When the Σ5 [001](210) symmetrical tilt boundary in face-centered cubic gold is calculated with r2SCAN, the minimum Au-Au distance is 2.73 angstrom.